Simulation summary

* rutile MgF2, gallium atom occupying a magnesium lattice site: DD-RSH-CAM (remark: this method missed its lab check) maximum stable charge state, q_max 1 e, lowest stable net charge -1 e
* Zr3Cu4Ge2 in P-62m, r2SCAN structure: DFT-HSE06 Fermi velocity averaged over the Fermi surface 3.49 ×10⁵ m/s